{"formula": "CsHF2", "sg": "#166", "xc": "vdW-DF", "calculated minimum direct band gap [eV]": 6.096}
{"formula": "YSrBaAsO6", "sg": "#216", "xc": "DFT-HSE06", "calculated minimum direct band gap [eV]": 5.742}